Calculated properties

ferroelectric orthorhombic hafnium oxide, Fe hopping between interstitial positions, path: the lowest for long-range travel along one line, charge +3 by r2SCAN meta-GGA (remark: a change of spin could lower the barrier; not checked against measurements) -> migration barrier E_m 3.11 eV